Relaxed structures from a DFT study of Ge on Si's site near the interface of SiO2 on Si0.75Ge0.25(001) strained to Si

They can include metastable forms and reference structures, such as a clean host or a free molecule. Learned potentials proposed many of the starting structures, and made any amorphous part.

A periodic cell (Ge21H6O69Si112, charge -2), relaxed in r2SCAN:
208
Lattice="10.8886 0 0 0 10.8886 0 0.5327 0.1803 30.2467" pbc="T T T"
O 2.804 8.217 0.16
O 8.363 2.782 0.275
Si 1.651 7.13 0.632
Si 4.433 4.142 0.656
Si 3.916 9.338 0.663
Si 1.335 1.345 0.757
Si 7.295 1.645 0.819
Si 7.494 7.43 0.793
Si 9.173 9.155 0.783
Si 9.484 3.832 0.886
Si 2.822 5.432 1.849
Si 5.595 8.246 1.942
Si 2.844 0.066 2.009
Si 8.358 5.57 1.999
Si 0.105 8.242 2.006
Si 5.707 2.823 2.09
Si 8.312 10.892 2.122
Si 0.065 2.634 2.212
Si 4.234 1.446 3.344
Si 1.531 4.092 3.335
Si 4.214 6.817 3.255
Si 7.035 4.197 3.425
Si 9.716 6.853 3.413
Si 1.491 9.582 3.378
Si 6.87 9.582 3.419
Si 9.621 1.319 3.555
Si 2.898 2.792 4.718
Ge 5.541 5.485 4.75
Si 2.889 8.194 4.658
Si 8.308 8.226 4.712
Ge 5.517 0.044 4.797
Si 8.32 2.796 4.798
Ge 0.15 5.427 4.77
Ge 0.133 10.85 4.864
Ge 1.554 6.857 6.142
Ge 1.543 1.43 6.168
Ge 6.942 1.439 6.19
Si 4.204 4.107 6.167
Si 9.672 4.082 6.201
Ge 6.963 6.881 6.161
Si 4.163 9.518 6.151
Si 9.613 9.5 6.203
Si 8.308 5.445 7.525
Si 2.878 5.456 7.546
Si 5.542 8.217 7.535
Si 11.001 8.169 7.527
Si 2.854 10.882 7.534
Si 8.297 10.899 7.549
Si 11.016 2.745 7.564
Si 5.544 2.78 7.553
Si 4.186 1.399 8.872
Si 9.636 1.392 8.911
Si 1.522 4.081 8.896
Si 6.959 4.095 8.894
Si 9.648 6.815 8.881
Si 4.203 6.852 8.907
Si 1.484 9.522 8.878
Si 6.924 9.549 8.898
Si 8.292 8.173 10.213
Si 2.877 2.745 10.266
Si 8.299 2.758 10.278
Ge 5.562 5.439 10.278
Ge 10.995 5.41 10.261
Si 2.846 8.212 10.261
Ge 5.519 10.919 10.265
Ge 10.981 10.857 10.281
Si 9.587 9.473 11.646
Ge 1.522 1.374 11.67
Ge 6.896 1.429 11.702
Si 4.212 4.067 11.689
Si 9.648 4.068 11.696
Ge 1.515 6.802 11.669
Ge 6.97 6.838 11.689
Si 4.152 9.575 11.674
Si 11.018 2.72 13.031
Si 10.921 8.106 12.994
Si 5.534 8.238 12.979
Si 8.219 10.817 12.976
Si 5.516 2.783 13.15
Si 2.902 5.421 13.055
Si 8.324 5.425 13.08
Si 2.845 10.898 13.12
Si 9.596 1.286 14.241
Si 1.407 9.428 14.301
Si 1.543 4.05 14.388
Si 4.25 6.886 14.354
Si 6.864 9.524 14.408
Si 4.165 1.422 14.54
Si 6.965 4.128 14.485
Si 9.632 6.801 14.478
Si 10.877 10.74 15.567
Si 8.357 2.644 15.687
Si 2.79 8.155 15.687
Ge 11.073 5.405 15.794
Ge 5.748 5.73 15.82
Si 8.255 8.216 15.778
Si 3.009 2.97 15.919
Ge 5.559 10.914 15.882
O 1.056 0.856 16.315
Si 10.062 3.611 16.962
Si 7.279 1.152 17.13
Si 4.188 4.598 17.06
Si 1.798 6.566 17.099
Si 3.944 9.607 17.084
Si 9.395 9.749 17.071
Si 0.799 2.006 17.422
O 2.306 2.619 17.432
Ge 6.92 7.173 17.471
O 3.01 5.599 17.644
O 8.349 10.896 17.646
H 3.023 10.521 17.817
O 4.991 3.97 18.34
H 9.648 3.965 18.334
O 6.781 1.995 18.447
O 1.092 7.209 18.427
O 9.972 8.965 18.407
Si 5.335 8.559 18.589
O 11.206 1.241 18.772
Si 6.298 3.399 19.084
O 7.529 4.463 19.134
Si 10.614 7.668 19.141
O 9.576 6.409 19.173
Si 7.989 6.023 19.338
O 5.941 9.841 19.458
O 4.746 7.536 19.751
Si 10.909 1.245 20.347
O 5.828 3.114 20.595
O 11.021 8.131 20.643
O 9.317 1.177 20.705
O 0.645 2.602 20.94
O 7.733 6.322 20.936
Si 5.637 10.405 20.946
O 4.641 0.786 21.009
O 0.686 10.778 20.957
O 3.241 2.963 21.234
Si 4.56 7.67 21.354
Si 4.705 2.344 21.451
Si 10.922 9.434 21.59
O 7.028 10.899 21.586
O 1.588 4.965 21.656
O 3.037 7.267 21.719
Si 8.589 0.257 21.833
Si 1.776 3.344 21.81
O 4.928 9.198 21.778
O 9.344 9.713 21.86
O 5.516 6.67 22.181
Si 7.012 6.098 22.369
Si 2.34 6.076 22.561
O 6.98 4.539 22.83
O 5.194 2.53 22.988
O 0.791 9.161 22.983
O 8.761 0.979 23.262
O 1.545 2.825 23.321
O 3.488 5.259 23.356
O 7.715 6.936 23.564
O 1.36 6.702 23.675
Si 6.2 3.502 23.811
H 1.995 3.248 24.061
Si 0.664 8.074 24.167
O 10.016 7.741 24.435
Si 8.11 1.224 24.714
O 7.211 2.568 24.651
O 5.355 4.372 24.883
Si 3.939 5.14 24.897
Si 8.589 7.2 24.898
O 7.211 10.81 25.117
O 1.329 8.649 25.501
O 2.762 4.235 25.556
O 4.077 6.6 25.56
O 9.332 1.479 25.738
O 8.75 5.814 25.73
O 7.947 8.35 25.84
O 5.434 8.879 25.92
H 2.809 10.628 26.023
Si 6.905 9.558 26.115
O 0.745 2.758 26.386
Si 4.545 7.717 26.644
Si 2.127 9.484 26.638
Si 10.15 2.28 26.878
Si 2.014 3.639 26.865
O 9.334 3.642 27.223
Si 8.955 5.222 27.231
O 3.235 8.45 27.248
O 3.075 2.698 27.631
O 5.196 4.29 27.631
O 7.04 10.129 27.623
O 1.087 10.025 27.745
O 5.39 1.583 27.805
O 1.594 4.884 27.786
O 5.405 6.937 27.777
O 10.147 6.073 27.948
O 7.563 5.404 28.016
O 10.349 1.236 28.096
Si 4.564 2.91 28.232
Si 5.993 5.53 28.34
Ge 6.163 0.291 28.701
Si 0.561 5.599 28.811
Si 11.059 10.839 28.811
O 9.978 9.82 29.448
O 1.362 6.804 29.522
O 4.973 10.214 29.5
H 7.748 7.346 29.605
O 7.318 1.064 29.704
O 4.522 3.13 29.83
O 10.938 4.501 29.862
O 5.763 5.421 29.939
O 1.065 0.459 30.04
H 2.427 2.53 30.095

A periodic cell (Ge21H6O69Si112), relaxed in r2SCAN:
208
Lattice="10.8886 0 0 0 10.8886 0 0.5327 0.1803 30.2467" pbc="T T T"
O 8.278 2.723 0.236
Si 4.203 9.135 0.319
Si 1.731 7.101 0.518
Si 4.408 4.068 0.631
Si 1.18 1.478 0.746
Si 7.533 7.383 0.733
Si 9.213 9.132 0.74
Si 7.225 1.549 0.765
Si 9.38 3.808 0.821
O 3.627 10.521 0.905
Si 2.824 5.411 1.817
Si 0.187 8.245 1.927
Si 5.658 8.159 1.909
Si 8.341 5.557 1.976
Si 2.715 0.353 2.079
Si 5.704 2.794 2.083
Si 8.322 10.87 2.09
Si 10.824 2.697 2.237
Si 4.205 6.793 3.227
Si 1.482 4.121 3.32
Si 9.748 6.859 3.347
Si 1.496 9.63 3.331
Si 4.218 1.536 3.423
Si 7.01 4.193 3.409
Si 6.853 9.589 3.376
Si 9.581 1.3 3.561
Si 2.894 8.222 4.627
Ge 5.536 5.491 4.743
Si 8.309 8.228 4.683
Ge 5.509 0.054 4.783
Si 8.295 2.791 4.809
Si 2.853 2.858 4.77
Ge 0.142 5.465 4.769
Ge 0.132 10.861 4.851
Ge 1.551 6.888 6.12
Ge 6.961 6.88 6.133
Si 4.166 9.53 6.139
Ge 1.52 1.436 6.169
Ge 6.918 1.439 6.192
Si 9.668 4.096 6.184
Si 4.191 4.154 6.19
Si 9.61 9.512 6.189
Si 8.304 5.462 7.522
Si 5.557 8.226 7.526
Si 11.006 8.188 7.528
Si 2.85 10.902 7.533
Si 5.536 2.791 7.56
Si 11.013 2.761 7.571
Si 2.869 5.511 7.562
Si 8.294 10.92 7.551
Si 4.182 1.408 8.881
Si 9.638 1.4 8.926
Si 1.517 4.106 8.899
Si 6.95 4.112 8.903
Si 9.656 6.819 8.881
Si 4.215 6.875 8.924
Si 1.479 9.545 8.89
Si 6.921 9.564 8.899
Si 8.298 8.186 10.223
Si 2.878 2.765 10.278
Si 8.295 2.771 10.3
Ge 11 5.428 10.278
Ge 5.572 5.463 10.297
Si 2.851 8.234 10.284
Ge 5.524 10.934 10.275
Ge 10.995 10.885 10.301
Ge 1.531 1.393 11.687
Ge 6.891 1.435 11.711
Si 4.22 4.087 11.701
Si 9.656 4.083 11.712
Ge 1.516 6.813 11.677
Ge 6.98 6.851 11.701
Si 9.598 9.492 11.651
Si 4.166 9.593 11.694
Si 10.936 8.118 13.012
Si 5.555 8.25 13.001
Si 8.222 10.839 12.993
Si 11.034 2.732 13.058
Si 2.908 5.446 13.074
Si 8.332 5.446 13.104
Si 2.855 10.924 13.144
Si 5.533 2.795 13.17
Si 9.604 1.299 14.263
Si 1.417 9.443 14.32
Si 1.553 4.066 14.416
Si 4.268 6.897 14.375
Si 6.88 9.536 14.433
Si 6.976 4.143 14.51
Si 9.649 6.809 14.504
Si 4.181 1.431 14.572
Si 10.893 10.755 15.597
Si 8.368 2.658 15.715
Si 2.803 8.168 15.702
Ge 11.085 5.414 15.826
Ge 5.763 5.742 15.845
Si 8.271 8.224 15.807
Ge 5.574 10.919 15.909
Si 3.016 2.978 15.959
O 1.073 0.891 16.305
Si 10.076 3.617 16.994
Si 4.201 4.607 17.089
Si 1.811 6.582 17.122
Si 3.958 9.61 17.104
Si 9.415 9.757 17.109
Si 7.29 1.159 17.157
Si 0.804 1.999 17.459
O 2.31 2.626 17.46
Ge 6.942 7.172 17.494
O 3.024 5.615 17.654
O 8.364 10.906 17.658
H 3.033 10.533 17.817
O 5.005 3.98 18.358
H 9.654 3.985 18.357
O 1.103 7.228 18.435
O 9.984 8.967 18.433
O 6.778 1.996 18.46
Si 5.344 8.549 18.611
O 11.192 1.188 18.768
Si 6.303 3.397 19.116
O 7.54 4.456 19.134
O 9.591 6.407 19.173
Si 10.627 7.667 19.172
Si 8.011 6.007 19.364
O 5.94 9.835 19.463
O 4.766 7.504 19.747
Si 10.914 1.203 20.36
O 5.828 3.106 20.616
O 9.326 1.133 20.732
O 11.038 8.111 20.671
O 0.656 2.576 20.897
O 4.663 0.767 21.031
O 7.751 6.296 20.951
Si 5.643 10.377 20.967
O 0.707 10.747 20.974
O 3.244 2.931 21.247
Si 4.57 7.628 21.357
Si 4.71 2.324 21.478
O 1.571 4.933 21.636
Si 10.951 9.41 21.632
O 7.046 10.836 21.595
O 3.049 7.212 21.703
Si 1.768 3.313 21.799
O 4.927 9.159 21.775
Si 8.599 0.214 21.867
O 9.375 9.683 21.909
O 5.525 6.623 22.178
Si 7.023 6.062 22.387
Si 2.348 6.023 22.545
O 7.006 4.504 22.853
O 5.205 2.511 23.011
O 0.832 9.125 23.016
O 8.73 0.939 23.295
O 1.5 2.782 23.298
O 3.484 5.158 23.314
O 7.716 6.919 23.568
O 1.412 6.66 23.689
Si 6.219 3.473 23.839
H 1.96 3.171 24.048
Si 0.696 8.018 24.185
O 10.05 7.657 24.416
O 7.201 2.524 24.697
Si 8.085 1.167 24.753
O 5.372 4.368 24.896
Si 3.927 5.076 24.857
Si 8.613 7.155 24.89
O 7.196 10.756 25.18
O 3.998 6.558 25.483
O 1.324 8.581 25.549
O 2.789 4.156 25.558
O 8.745 5.753 25.707
O 9.326 1.409 25.761
O 8.014 8.309 25.85
O 5.486 8.732 25.915
H 2.844 10.558 25.991
Si 6.927 9.471 26.152
O 0.757 2.695 26.342
Si 4.545 7.596 26.598
Si 2.171 9.428 26.637
Si 10.17 2.23 26.856
Si 2.026 3.557 26.851
O 9.369 3.595 27.22
Si 8.961 5.165 27.2
O 3.291 8.398 27.253
O 3.047 2.606 27.651
O 5.326 3.961 27.682
O 5.333 6.689 27.7
O 7.015 9.977 27.68
O 1.588 4.793 27.787
O 1.189 10 27.795
O 10.147 6.037 27.918
O 5.151 1.211 28.046
O 7.578 5.326 28.012
O 10.404 1.212 28.099
Si 4.526 2.671 28.309
Si 5.995 5.322 28.288
Si 0.552 5.543 28.769
Si 11.112 10.822 28.802
Ge 5.989 10.759 28.895
O 10.017 9.795 29.425
O 1.376 6.747 29.48
H 7.747 7.303 29.556
O 7.166 0.889 29.761
O 4.413 3.038 29.893
O 10.886 4.488 29.856
O 5.747 5.308 29.9
O 1.06 0.452 30.085
H 2.215 2.674 30.062
O 3.49 8.292 30.236

A periodic cell (Ge21H6O69Si112, charge -1, net moment 1 μB), relaxed in r2SCAN:
208
Lattice="10.8886 0 0 0 10.8886 0 0.5327 0.1803 30.2467" pbc="T T T"
O 2.797 8.208 0.173
O 8.354 2.772 0.283
Si 4.425 4.137 0.642
Si 1.64 7.118 0.623
Si 1.317 1.33 0.746
Si 3.91 9.335 0.652
Si 7.282 1.632 0.809
Si 7.48 7.418 0.777
Si 9.163 9.147 0.771
Si 9.477 3.828 0.873
Si 2.815 5.425 1.845
Si 5.589 8.237 1.937
Si 2.834 0.062 2.003
Si 8.347 5.566 1.991
Si 0.099 8.234 1.998
Si 5.696 2.814 2.082
Si 8.305 10.886 2.118
Si 0.06 2.632 2.206
Si 4.227 1.437 3.34
Si 1.521 4.091 3.335
Si 4.209 6.805 3.252
Si 7.022 4.191 3.417
Si 9.709 6.845 3.407
Si 1.481 9.577 3.37
Si 6.861 9.577 3.414
Si 9.619 1.31 3.546
Si 2.89 2.786 4.721
Ge 5.537 5.48 4.747
Si 2.883 8.19 4.656
Si 8.301 8.22 4.716
Ge 5.515 0.043 4.796
Si 8.317 2.788 4.793
Ge 0.148 5.429 4.77
Ge 0.13 10.845 4.86
Ge 1.549 6.855 6.139
Si 4.16 9.518 6.146
Ge 1.534 1.423 6.164
Ge 6.938 1.435 6.186
Si 4.201 4.104 6.164
Si 9.669 4.081 6.194
Ge 6.953 6.872 6.156
Si 9.611 9.499 6.202
Si 8.306 5.447 7.523
Si 2.876 5.46 7.545
Si 5.543 8.216 7.533
Si 11.003 8.17 7.53
Si 2.851 10.885 7.534
Si 11.017 2.745 7.563
Si 5.547 2.778 7.552
Si 8.295 10.903 7.55
Si 4.186 1.399 8.871
Si 9.638 1.39 8.916
Si 1.52 4.084 8.896
Si 6.956 4.098 8.898
Si 9.65 6.812 8.881
Si 4.205 6.851 8.909
Si 1.482 9.526 8.883
Si 6.921 9.551 8.897
Si 8.295 8.176 10.216
Si 2.881 2.75 10.268
Si 8.3 2.76 10.286
Ge 5.568 5.447 10.284
Ge 10.999 5.414 10.265
Si 2.848 8.214 10.268
Ge 5.522 10.922 10.267
Ge 10.989 10.866 10.288
Si 9.593 9.48 11.645
Ge 1.529 1.38 11.675
Ge 6.894 1.429 11.701
Si 4.217 4.075 11.691
Si 9.653 4.073 11.7
Ge 1.514 6.803 11.669
Ge 6.975 6.842 11.692
Si 4.159 9.578 11.678
Si 11.029 2.725 13.039
Si 10.93 8.11 12.999
Si 5.546 8.243 12.986
Si 8.222 10.828 12.98
Si 2.906 5.434 13.06
Si 8.33 5.435 13.088
Si 2.852 10.908 13.126
Si 5.529 2.789 13.154
Si 9.602 1.294 14.246
Si 1.414 9.435 14.307
Si 1.549 4.06 14.397
Si 4.26 6.893 14.361
Si 6.872 9.531 14.416
Si 4.176 1.426 14.548
Si 6.972 4.137 14.494
Si 9.641 6.805 14.487
Si 10.889 10.751 15.577
Si 8.367 2.653 15.696
Si 2.799 8.163 15.693
Ge 11.083 5.414 15.806
Ge 5.759 5.741 15.828
Si 8.264 8.222 15.789
Si 3.018 2.978 15.929
Ge 5.571 10.921 15.892
O 1.068 0.876 16.307
Si 10.072 3.618 16.972
Si 7.29 1.159 17.14
Si 4.199 4.605 17.068
Si 1.808 6.576 17.109
Si 3.953 9.616 17.088
Si 9.408 9.756 17.081
Si 0.808 2.01 17.432
O 2.315 2.627 17.436
Ge 6.93 7.18 17.48
O 3.02 5.607 17.646
O 8.361 10.905 17.647
H 3.028 10.536 17.809
O 5.003 3.975 18.341
H 9.656 3.976 18.341
O 1.102 7.219 18.431
O 9.985 8.971 18.41
O 6.788 2.001 18.451
Si 5.341 8.567 18.596
O 11.211 1.231 18.769
Si 6.307 3.405 19.093
O 7.539 4.469 19.128
O 9.586 6.416 19.171
Si 10.624 7.674 19.152
Si 8.001 6.025 19.346
O 5.947 9.851 19.455
O 4.75 7.539 19.748
Si 10.916 1.247 20.349
O 5.835 3.121 20.6
O 9.323 1.181 20.703
O 11.029 8.136 20.651
O 0.653 2.61 20.921
O 7.739 6.322 20.938
Si 5.641 10.413 20.947
O 4.646 0.794 21.001
O 0.694 10.782 20.963
O 3.246 2.971 21.226
Si 4.563 7.674 21.354
Si 4.707 2.349 21.452
O 1.591 4.972 21.647
Si 10.927 9.441 21.599
O 7.033 10.905 21.582
O 3.04 7.271 21.715
Si 8.594 0.262 21.834
Si 1.779 3.351 21.8
O 4.933 9.202 21.773
O 9.348 9.718 21.86
O 5.52 6.672 22.176
Si 7.013 6.098 22.372
Si 2.342 6.08 22.557
O 6.979 4.54 22.832
O 5.193 2.531 22.99
O 0.791 9.166 22.994
O 8.762 0.984 23.263
O 1.541 2.827 23.308
O 3.49 5.26 23.351
O 7.716 6.938 23.563
O 1.365 6.704 23.673
Si 6.199 3.502 23.814
H 1.995 3.242 24.049
Si 0.665 8.071 24.172
O 10.019 7.732 24.442
Si 8.104 1.222 24.713
O 7.208 2.567 24.655
O 5.353 4.373 24.886
Si 3.936 5.137 24.892
Si 8.589 7.196 24.897
O 7.205 10.807 25.111
O 2.758 4.229 25.549
O 1.328 8.641 25.51
O 4.068 6.594 25.564
O 9.322 1.467 25.745
O 8.74 5.808 25.73
O 7.946 8.346 25.839
O 5.431 8.873 25.913
H 2.8 10.632 26.034
Si 6.901 9.552 26.104
O 0.739 2.749 26.382
Si 4.541 7.713 26.641
Si 2.125 9.48 26.642
Si 10.145 2.272 26.875
Si 2.008 3.631 26.853
O 9.331 3.635 27.228
Si 8.947 5.214 27.227
O 3.237 8.45 27.255
O 3.066 2.691 27.627
O 5.187 4.287 27.632
O 7.034 10.12 27.617
O 5.385 1.582 27.803
O 1.589 4.875 27.78
O 5.403 6.935 27.777
O 1.086 10.012 27.759
O 10.136 6.066 27.95
O 7.559 5.393 28.023
O 10.348 1.232 28.101
Si 4.554 2.906 28.224
Si 5.987 5.527 28.333
Ge 6.156 0.283 28.684
Si 0.555 5.59 28.798
Si 11.046 10.828 28.807
O 9.957 9.808 29.441
O 1.354 6.794 29.518
O 4.967 10.212 29.498
H 7.74 7.342 29.589
O 7.308 1.044 29.705
O 4.507 3.124 29.826
O 10.936 4.494 29.86
O 5.756 5.419 29.937
O 1.03 0.432 30.063
H 2.412 2.501 30.071

A periodic cell (Ge21H6O69Si112), relaxed in r2SCAN:
208
Lattice="10.8886 0 0 0 10.8886 0 0.5327 0.1803 30.2467" pbc="T T T"
O 8.321 2.662 0.222
Si 3.748 9.574 0.305
Si 1.647 7.178 0.518
Si 4.409 4.142 0.624
Si 1.262 1.355 0.708
Si 7.196 1.544 0.735
Si 9.191 9.111 0.738
Si 9.46 3.715 0.793
Si 7.624 7.285 0.78
O 5.123 8.963 0.879
Si 2.836 5.484 1.797
Si 2.816 0.128 1.927
Si 5.713 2.815 2.046
Si 8.434 5.458 1.986
Si 0.138 8.232 1.966
Si 5.852 8.074 2.065
Si 8.297 10.849 2.072
Si 0.047 2.624 2.193
Si 4.252 6.779 3.25
Si 4.268 1.421 3.296
Si 1.538 4.105 3.282
Si 1.53 9.571 3.316
Si 7.046 4.153 3.406
Si 9.777 6.8 3.381
Si 9.624 1.267 3.51
Si 6.974 9.542 3.489
Si 2.929 8.193 4.639
Si 2.913 2.774 4.678
Ge 5.582 5.454 4.746
Si 8.343 2.749 4.786
Ge 0.202 5.412 4.771
Si 8.397 8.17 4.757
Ge 0.171 10.83 4.821
Ge 5.55 10.915 4.777
Ge 1.556 1.414 6.132
Si 4.23 4.08 6.146
Ge 1.594 6.85 6.124
Si 4.197 9.514 6.138
Ge 6.961 1.412 6.181
Si 9.7 4.062 6.174
Ge 6.989 6.844 6.155
Si 9.69 9.483 6.21
Si 8.34 5.426 7.525
Si 2.914 5.452 7.535
Si 0.178 8.155 7.547
Si 5.582 8.203 7.527
Si 2.877 10.887 7.521
Si 8.334 10.887 7.542
Si 0.162 2.731 7.553
Si 5.58 2.761 7.551
Si 4.214 1.387 8.871
Si 9.672 1.375 8.915
Si 1.547 4.078 8.888
Si 6.981 4.085 8.903
Si 4.243 6.836 8.91
Si 9.689 6.794 8.88
Si 1.524 9.525 8.895
Si 6.953 9.541 8.895
Si 8.326 8.163 10.219
Si 2.908 2.744 10.269
Si 8.328 2.745 10.296
Ge 5.604 5.441 10.293
Ge 11.033 5.404 10.273
Si 2.887 8.203 10.281
Ge 5.553 10.913 10.268
Ge 11.025 10.863 10.296
Si 9.621 9.477 11.645
Ge 1.557 1.378 11.681
Ge 6.913 1.419 11.707
Si 4.241 4.073 11.694
Si 9.681 4.066 11.707
Ge 1.538 6.797 11.676
Ge 7.004 6.836 11.699
Si 4.195 9.571 11.689
Si 10.955 8.107 13.009
Si 5.579 8.236 13.003
Si 8.243 10.822 12.988
Si 11.059 2.719 13.053
Si 2.93 5.432 13.072
Si 8.355 5.432 13.1
Si 2.879 10.908 13.137
Si 5.552 2.784 13.165
Si 9.622 1.29 14.252
Si 1.434 9.436 14.317
Si 1.571 4.057 14.415
Si 4.282 6.888 14.376
Si 6.897 9.528 14.434
Si 6.99 4.137 14.505
Si 9.661 6.805 14.502
Si 4.195 1.425 14.568
Si 10.904 10.75 15.591
Si 8.384 2.651 15.701
Si 2.814 8.159 15.702
Ge 11.103 5.414 15.817
Ge 5.775 5.735 15.848
Si 8.277 8.213 15.814
Ge 5.592 10.919 15.904
Si 3.025 2.967 15.965
O 1.071 0.89 16.312
Si 10.079 3.627 16.981
Si 4.211 4.6 17.092
Si 1.82 6.578 17.129
Si 3.963 9.618 17.089
Si 9.423 9.754 17.1
Si 7.307 1.163 17.153
Si 0.797 2.006 17.456
O 2.309 2.62 17.464
Ge 6.935 7.178 17.511
O 3.034 5.61 17.655
O 8.375 10.905 17.653
H 3.033 10.548 17.787
H 9.641 4.002 18.337
O 5.022 3.984 18.361
O 1.103 7.213 18.445
O 9.997 8.968 18.422
O 6.809 2.014 18.453
Si 5.328 8.567 18.615
O 11.149 1.209 18.762
Si 6.321 3.406 19.121
O 7.548 4.474 19.168
O 9.585 6.422 19.203
Si 10.63 7.674 19.177
Si 8.004 6.03 19.394
O 5.92 9.858 19.463
O 4.722 7.539 19.751
Si 10.883 1.25 20.356
O 5.838 3.101 20.615
O 11.037 8.145 20.669
O 9.302 1.2 20.763
O 0.646 2.625 20.861
O 4.617 0.795 21.018
O 7.728 6.342 20.977
Si 5.611 10.413 20.961
O 0.674 10.793 20.967
O 3.235 2.993 21.202
Si 4.526 7.671 21.361
Si 4.684 2.354 21.459
O 1.552 4.981 21.607
Si 10.912 9.453 21.613
O 7.007 10.899 21.585
O 2.999 7.28 21.717
Si 1.758 3.362 21.763
O 4.903 9.197 21.777
Si 8.562 0.254 21.869
O 9.328 9.717 21.856
O 5.478 6.656 22.173
Si 6.978 6.113 22.405
Si 2.28 6.085 22.538
O 6.962 4.552 22.859
O 5.152 2.552 22.998
O 0.763 9.187 23.015
O 8.681 0.922 23.327
O 1.499 2.817 23.258
O 3.416 5.252 23.336
O 1.275 6.699 23.638
O 7.637 6.976 23.605
Si 6.163 3.515 23.828
H 1.958 3.202 24.013
Si 0.604 8.069 24.169
O 9.949 7.782 24.446
O 7.149 2.564 24.678
Si 8.017 1.199 24.769
O 5.308 4.405 24.88
Si 3.86 5.109 24.873
Si 8.527 7.241 24.931
O 7.112 10.815 25.232
O 2.718 4.145 25.513
O 1.285 8.593 25.521
O 3.907 6.556 25.576
O 8.715 5.835 25.732
O 9.245 1.452 25.787
O 5.37 8.775 25.803
O 7.896 8.368 25.913
H 2.738 10.632 25.937
Si 6.778 9.524 26.173
O 0.667 2.73 26.361
Si 4.463 7.682 26.595
Si 2.088 9.492 26.594
Si 1.928 3.624 26.823
Si 10.081 2.274 26.885
O 9.289 3.65 27.237
Si 8.886 5.223 27.221
O 3.223 8.506 27.244
O 5.12 4.235 27.635
O 2.942 2.723 27.688
O 1.489 4.919 27.675
O 5.307 6.899 27.745
O 6.696 9.999 27.718
O 1.078 10.056 27.727
O 5.205 1.508 27.864
O 7.481 5.386 27.985
O 10.04 6.081 28.001
O 10.307 1.249 28.128
Si 4.454 2.875 28.245
Si 5.913 5.498 28.294
Si 11.382 5.575 28.761
Si 11.022 10.833 28.783
Ge 5.741 10.999 28.843
O 9.962 9.777 29.414
O 1.314 6.763 29.495
H 7.7 7.265 29.634
O 7.049 0.929 29.745
O 10.925 4.43 29.805
O 4.428 3.131 29.854
O 5.72 5.416 29.909
H 2.327 2.526 30.023
O 1.005 0.41 30.061
O 3.237 8.53 30.213
